Computed values

Compound & Symmetry & Functional & VBM offset between the two spin channels [eV] & Fully spin-polarised energy range at the bottom of the conduction band [eV] \\
\hline
Mo2O13P3 & P21/c & r2SCAN+U & 1.50 & 0.03 \\